HSE06-D3(BJ)//r2SCAN+rVV10 with a CCSD(T) cluster correction gives the etch step (*CH2)2(*O)SiF + HF(g) + H2O(g) → (*CH2)2SiF2 + *OH + H2O(g) (HF breaking the Si-O back bond, with H2O as the proton's relay; CH2 in place of two of the site's O neighbours) on (101) surface of α-cristobalite SiO2 with a single-silanol density of 4.9 nm⁻² (lateral cell size: 1.63 nm²) (remark: r2SCAN+rVV10 missed its lab check on barriers; a higher saddle may lie on the way; a lower path may exist; the saddle covers only a later part of the step; the saddle covers only part of the step) a reverse activation barrier with respect to the adsorbed final state of 1.86 eV.